amorphous In47Zn27W16Ga10 oxide by r2SCAN+rVV10 (remark: a learned potential made the glass) => average Ga Born effective charge Z* 3.02 e, average In Born effective charge Z* 3.35 e, average O Born effective charge Z* -2.12 e, average W Born effective charge Z* 5.73 e, average Zn Born effective charge Z* 2.21 e